DFT results

Yb$_5$Cu$_2$Cd in I4/mcm, No. 140, neutral Yb-site vacancy (14-fold site), vs. pure elements, 32 atoms/cell
functional: r²SCAN
E$_{form}$: 1.31 eV

TiPtS$_2$Se$_2$ in Pm, No. 6, neutral Pt-on-Se antisite (next to 1 Pt and 2 Ti), vs. pure elements, 24 atoms/cell
functional: HSE06
remark: doubtful: it includes the strain energy of another functional's geometry
E$_{form}$: 1.30 eV